According to r2SCAN ΔSCF on r2SCAN+rVV10 geometries, a Co atom (in CoHS; bonded to S, and to 2 O of the surface) of the adsorbed product of the step O-Co(C5H5)* + H2S → O-Co(SH)* + CpH (earlier: CoCp2 binds at O-H and loses Cp as CpH) on α-cristobalite SiO2(101) surface with 4.9 single silanol groups per nm² (surface coverage 0.61 nm⁻²) (remark: not checked against measurements; the product may have lower forms; about the mean of a spin-split line; functionals disagree widely; less sure for a transition metal in a compound) has an initial-state part of the Co 2p3/2 shift (relative to Co bonded to 7 C in gaseous CoCp(CO)2) of 0.39 eV.